Q: What does PBE0-D3(BJ)//ωB97X-D3(BJ) give for the gas-phase dissociative ionization e⁻ + RhCp(CO)(CNMe) → Rh(CO)(CNMe) + Cp⁺ + 2 e⁻ (CNMe: methyl isocyanide) (remark: not checked against measurements)?
A: The thermochemical threshold at 0 K is 11.75 eV.

Task: estimate the CCSD(T)//ωB97X-D3(BJ) result for the gas-phase electron–SiH<sub>2</sub>BrI collision process yielding the SiH<sub>2</sub>I⁺ fragment ion, a neutral Br atom and 2 free electrons (remark: not checked against measurements).
Answer: thermochemical threshold at 0 K 11.43 eV

Task: estimate the CCSD(T)//ωB97X-D3(BJ) result for the gas-phase dissociative electron attachment e⁻ + InMe3(NH3) → InMe3⁻ + NH3 (remark: not checked against measurements).
Answer: thermochemical threshold at 0 K 0.37 eV

Q: What does ωB97M-V//ωB97X-D3(BJ) give for dissociative electron ionisation of an isolated HfCl<sub>2</sub>Br<sub>2</sub> molecule giving neutral HfCl<sub>2</sub>Br, Br⁺ and 2 outgoing electrons (remark: not checked against measurements)?
A: The thermochemical threshold at 0 K is 16.15 eV.

Task: estimate the PBE0-D3(BJ)//ωB97X-D3(BJ) result for the gas-phase dissociative electron attachment e⁻ + MgEt(OH) → MgEt⁻ + OH (remark: not checked against measurements).
Answer: thermochemical threshold at 0 K 3.64 eV

Q: What does r2SCAN-D4//ωB97X-D3(BJ) give for the gas-phase dissociative ionization e⁻ + WOF4(NHMe2) → WF4(NHMe2)⁺ + O + 2 e⁻ (remark: not checked against measurements)?
A: The thermochemical threshold at 0 K is 14.55 eV.

Q: What does B2GP-PLYP-D3(BJ)//ωB97X-D3(BJ) give for the gas-phase dissociative ionization e⁻ + WF5(OiPr) → WF4(OiPr) + F⁺ + 2 e⁻ (remark: not checked against measurements)?
A: The thermochemical threshold at 0 K is 22.41 eV.

Task: estimate the r2SCAN-D4//ωB97X-D3(BJ) result for the gas-phase dissociative ionization e⁻ + Hf(OEt) → Hf + OEt⁺ (rearranged) + 2 e⁻ (remark: not checked against measurements; an atom's spin-orbit lowering may be too small).
Answer: thermochemical threshold at 0 K 11.54 eV

Task: estimate the B2GP-PLYP-D3(BJ)//ωB97X-D3(BJ) result for the gas-phase dipolar dissociation e⁻ + Mo(C<sub>6</sub>H<sub>6</sub>)(CO) → Mo(CO)⁻ + C<sub>6</sub>H<sub>6</sub>⁺ + e⁻ (remark: not checked against measurements; the double hybrid and the other functionals disagree; a ground state's spin is unsure).
Answer: thermochemical threshold at 0 K 11.63 eV

Q: What does r2SCAN-D4//ωB97X-D3(BJ) give for the gas-phase ion-pair formation e⁻ + Ti(vinyl)(OMe)3 → Ti(OMe)3⁺ + C2H3⁻ + e⁻ (remark: not checked against measurements)?
A: The thermochemical threshold at 0 K is 8.71 eV.

Q: What does ωB97M-V//ωB97X-D3(BJ) give for the gas-phase electron-impact dissociative ionization e + Pt(CO)<sub>2</sub> → Pt(CO)⁺ + CO + 2e (remark: not checked against measurements; unsure, as CCSD(T) disagrees)?
A: The thermochemical threshold at 0 K is 10.85 eV.

Q: What does ωB97M-V//ωB97X-D3(BJ) give for the gas-phase DEA reaction SeO<sub>2</sub>Br + e⁻ → SeO<sub>2</sub> + Br⁻ (remark: not checked against measurements)?
A: The thermochemical threshold at 0 K is -3.15 eV.

Q: What does ωB97M-V//ωB97X-D3(BJ) give for dissociative electron ionisation of an isolated CoF<sub>2</sub>(NH<sub>2</sub>) molecule giving neutral CoF(NH<sub>2</sub>), F⁺ and 2 outgoing electrons (remark: not checked against measurements)?
A: The thermochemical threshold at 0 K is 20.75 eV.

Q: What does ωB97M-V//ωB97X-D3(BJ) give for the gas-phase electron–SiH<sub>2</sub>Cl<sub>2</sub> collision process yielding the SiHCl<sub>2</sub>⁺ fragment ion, a neutral H atom and 2 free electrons (remark: not checked against measurements)?
A: The thermochemical threshold at 0 K is 11.59 eV.

Task: estimate the ωB97M-V//ωB97X-D3(BJ) result for the gas-phase dissociative ionization e⁻ + Co(O2CH) → Co + O2CH⁺ (rearranged) + 2 e⁻ (remark: not checked against measurements).
Answer: thermochemical threshold at 0 K 11.64 eV

Task: estimate the ωB97M-V//ωB97X-D3(BJ) result for the gas-phase dissociative electron attachment e⁻ + GeCl3(dmae) → GeCl3 + dmae⁻ (dmae: 2-dimethylaminoethoxo) (remark: not checked against measurements).
Answer: thermochemical threshold at 0 K 2.03 eV

Task: estimate the ωB97M-V//ωB97X-D3(BJ) result for dissociative electron ionisation of an isolated BCl<sub>2</sub>(OSiH<sub>3</sub>) molecule giving neutral BCl(OSiH<sub>3</sub>), Cl⁺ and 2 outgoing electrons (remark: not checked against measurements).
Answer: thermochemical threshold at 0 K 18.20 eV

Q: What does B2GP-PLYP-D3(BJ)//ωB97X-D3(BJ) give for the gas-phase dissociative electron attachment e⁻ + SnCl3(OSiH3) → SnCl2(OSiH3)⁻ + Cl (remark: not checked against measurements)?
A: The thermochemical threshold at 0 K is -0.54 eV.

Q: What does ωB97M-V//ωB97X-D3(BJ) give for the gas-phase dissociative ionization e⁻ + AlCl(NMe3) → AlCl⁺ + NMe3 + 2 e⁻ (remark: not checked against measurements)?
A: The thermochemical threshold at 0 K is 9.88 eV.

Task: estimate the ωB97M-V//ωB97X-D3(BJ) result for the gas-phase dissociative electron attachment e⁻ + AlMe2(AsH3) → AlMe(AsH3)⁻ + CH3 (remark: not checked against measurements).
Answer: thermochemical threshold at 0 K 2.00 eV

Q: What does B2GP-PLYP-D3(BJ)//ωB97X-D3(BJ) give for the gas-phase dissociative electron attachment e⁻ + InHF2 → InHF + F⁻ (remark: not checked against measurements)?
A: The thermochemical threshold at 0 K is 1.36 eV.

Q: What does B2GP-PLYP-D3(BJ)//ωB97X-D3(BJ) give for the gas-phase ion-pair formation e⁻ + AsHMe2 → AsMe2⁺ + H⁻ + e⁻ (remark: not checked against measurements)?
A: The thermochemical threshold at 0 K is 10.29 eV.

Q: What does B2GP-PLYP-D3(BJ)//ωB97X-D3(BJ) give for the gas-phase dissociative ionization e⁻ + AlMe2Ph → AlMe2 + Ph⁺ + 2 e⁻ (remark: not checked against measurements)?
A: The thermochemical threshold at 0 K is 12.22 eV.

Q: What does PBE0-D3(BJ)//ωB97X-D3(BJ) give for the gas-phase dissociative electron attachment e⁻ + ZnH(NHtBu) → ZnH + NHtBu⁻ (remark: not checked against measurements)?
A: The thermochemical threshold at 0 K is 2.59 eV.

Q: What does ωB97M-V//ωB97X-D3(BJ) give for the gas-phase dissociative electron attachment e⁻ + TaCl4(dmae) → TaCl3(dmae) + Cl⁻ (dmae: 2-dimethylaminoethoxo) (remark: not checked against measurements)?
A: The thermochemical threshold at 0 K is 0.22 eV.

Q: What does r2SCAN-D4//ωB97X-D3(BJ) give for the gas-phase dissociative electron attachment e⁻ + GeMe3(O2CH) → GeMe2(O2CH) + CH3⁻ (remark: not checked against measurements)?
A: The thermochemical threshold at 0 K is 3.34 eV.

Q: What does r2SCAN-D4//ωB97X-D3(BJ) give for the polar dissociation of an isolated FeBr<sub>2</sub> molecule to FeBr⁺ and Br⁻ by electron impact (remark: not checked against measurements)?
A: The thermochemical threshold at 0 K is 8.65 eV.

Task: estimate the B2GP-PLYP-D3(BJ)//ωB97X-D3(BJ) result for the gas-phase dissociative electron attachment e⁻ + Zr(NMe2)2(OH) → Zr(NMe2)2⁻ + OH (remark: not checked against measurements; spin-contaminated).
Answer: thermochemical threshold at 0 K 5.35 eV

Q: What does ωB97M-V//ωB97X-D3(BJ) give for the gas-phase ion-pair formation e⁻ + SiMeF2 → SiF2⁻ + CH3⁺ + e⁻ (remark: not checked against measurements)?
A: The thermochemical threshold at 0 K is 11.17 eV.

Task: estimate the B2GP-PLYP-D3(BJ)//ωB97X-D3(BJ) result for the gas-phase dissociative ionization e⁻ + BMe2(CH2tBu) → BMe2⁺ + CH2tBu + 2 e⁻ (remark: not checked against measurements).
Answer: thermochemical threshold at 0 K 10.15 eV

Q: What does CCSD(T)//ωB97X-D3(BJ) give for the gas-phase electron-impact dissociative ionization e + MgCl(NH<sub>2</sub>) → MgCl⁺ + NH<sub>2</sub> + 2e (remark: not checked against measurements)?
A: The thermochemical threshold at 0 K is 11.29 eV.

Task: estimate the PBE0-D3(BJ)//ωB97X-D3(BJ) result for the GeF<sub>4</sub>⁻ + PH<sub>3</sub> channel of dissociative attachment to GeF<sub>4</sub>(PH<sub>3</sub>) in the gas phase (remark: not checked against measurements).
Answer: thermochemical threshold at 0 K -1.35 eV